Calculated properties

[HSE06 hybrid DFT] HfVO4 (space group C2/m), temperature: 300: fractional four-phonon scattering rate Γ_4/Γ_tot of heat-carrying phonons at 300 K from the HSE06 Boltzmann transport equation (BTE) = 7.9 %, cutoff MFP giving half of the total lattice thermal conductivity at 300 K by the BTE with the HSE06 hybrid functional = 53.7 nm
[HSE06 hybrid DFT] α-Cu3V2O8, temperature: 300: fractional four-phonon scattering rate Γ_4/Γ_tot of heat-carrying phonons at 300 K from the HSE06 Boltzmann transport equation (BTE) = 10.0 %, cutoff MFP giving half of the total lattice thermal conductivity at 300 K by the BTE with the HSE06 hybrid functional = 25.5 nm
[HSE06 hybrid DFT] double perovskite Ba2NiMoO6 (space group Fm-3m, #225), temperature: 300: fractional four-phonon scattering rate Γ_4/Γ_tot of heat-carrying phonons at 300 K from the HSE06 Boltzmann transport equation (BTE) = 8.0 %, cutoff MFP giving half of the total lattice thermal conductivity at 300 K by the BTE with the HSE06 hybrid functional = 29.3 nm
[HSE06 hybrid DFT] F6 Mn1 Sn1 (space group R-3, #148), temperature: 300: fractional four-phonon scattering rate Γ_4/Γ_tot of heat-carrying phonons at 300 K from the HSE06 Boltzmann transport equation (BTE) = 39.0 %, cutoff MFP giving half of the total lattice thermal conductivity at 300 K by the BTE with the HSE06 hybrid functional = 2.6 nm
[HSE06 hybrid DFT] Cu4MnSe4 (space group I-42m), temperature: 300: fractional four-phonon scattering rate Γ_4/Γ_tot of heat-carrying phonons at 300 K from the HSE06 Boltzmann transport equation (BTE) = 14.8 %, cutoff MFP giving half of the total lattice thermal conductivity at 300 K by the BTE with the HSE06 hybrid functional = 59.2 nm
[HSE06 hybrid DFT] Y2SiSe (space group I41/amd), temperature: 300: fractional four-phonon scattering rate Γ_4/Γ_tot of heat-carrying phonons at 300 K from the HSE06 Boltzmann transport equation (BTE) = 11.7 %, cutoff MFP giving half of the total lattice thermal conductivity at 300 K by the BTE with the HSE06 hybrid functional = 56.8 nm
[HSE06 hybrid DFT] Cu1 S4 Y5 (space group I4/m, #87), temperature: 300: fractional four-phonon scattering rate Γ_4/Γ_tot of heat-carrying phonons at 300 K from the HSE06 Boltzmann transport equation (BTE) = 8.8 %, cutoff MFP giving half of the total lattice thermal conductivity at 300 K by the BTE with the HSE06 hybrid functional = 110.9 nm
[HSE06 hybrid DFT] NiTiWO6 (space group P42nm), temperature: 300, grain: 50: fractional four-phonon scattering rate Γ_4/Γ_tot of heat-carrying phonons at 300 K from the HSE06 Boltzmann transport equation (BTE) = 8.7 %, cutoff MFP giving half of the total lattice thermal conductivity at 300 K by the BTE with the HSE06 hybrid functional = 36.4 nm, ratio of polycrystalline to single-crystal lattice thermal conductivity for 50 nm grains at 300 K in HSE06 = 59.5 %
[HSE06 hybrid DFT] Sn5 Te6 (space group C2/m, #12), temperature: 300: fractional four-phonon scattering rate Γ_4/Γ_tot of heat-carrying phonons at 300 K from the HSE06 Boltzmann transport equation (BTE) = 13.4 %, cutoff MFP giving half of the total lattice thermal conductivity at 300 K by the BTE with the HSE06 hybrid functional = 8.4 nm
[HSE06 hybrid DFT] Gd2 Mo1 O6 (space group P2_12_12_1, #19), temperature: 300: fractional four-phonon scattering rate Γ_4/Γ_tot of heat-carrying phonons at 300 K from the HSE06 Boltzmann transport equation (BTE) = 4.0 %, cutoff MFP giving half of the total lattice thermal conductivity at 300 K by the BTE with the HSE06 hybrid functional = 40.3 nm
[HSE06 hybrid DFT] tetragonal PbVO3, temperature: 300: fractional four-phonon scattering rate Γ_4/Γ_tot of heat-carrying phonons at 300 K from the HSE06 Boltzmann transport equation (BTE) = 9.7 %, cutoff MFP giving half of the total lattice thermal conductivity at 300 K by the BTE with the HSE06 hybrid functional = 84.3 nm
[HSE06 hybrid DFT] cubic RbNiF3 (space group Pm-3m, #221), temperature: 300, grain: 20: fractional four-phonon scattering rate Γ_4/Γ_tot of heat-carrying phonons at 300 K from the HSE06 Boltzmann transport equation (BTE) = 10.4 %, cutoff MFP giving half of the total lattice thermal conductivity at 300 K by the BTE with the HSE06 hybrid functional = 11.5 nm